First-principles data

- Er2Rh5Zn3 (R-3m): r²SCAN (remark: 4f levels left out) calculated band gap 0.00 eV
- HoScO2Cl2 (Pmmn): r2SCAN+rVV10 (remark: 4f moments left out) magnetic moment 0.00 μ_B/atom
- Ba2CdO3 (Cmcm): r2SCAN+rVV10 crystallographic density Dx 6.53 g/cm^3, signed distance to the hull of all other phases (positive above) 118 meV atom⁻¹, cohesive energy per atom 4.63 eV per atom
- RbMnCl4 (Pm): GGA-PBE magnetic moment 0.67 μ_B/atom